Simulation summary

## amorphous mixed oxide of indium, gallium and zinc in the atomic proportions 1:1:2, H atom (neighbours Zn at 1.80 Å (which has 3 O), In at 1.87 Å (5 O), In at 2.38 Å (4 O); nearest O at 2.63 and 2.75 Å) at an O vacancy holding one H (charge 0; as H on metal; the missing O was bonded to 3 In and 1 Zn; nearest metals Zn at 1.9 Å, In at 2.0 Å, In at 2.3 Å, In at 2.6 Å and Zn at 3.7 Å)
r2SCAN results
remark: a learned potential made the glass; it may ionize in a larger cell; this form is never the stable one in HSE06
integrated s spin density within the atom's PAW sphere: 0.019 electrons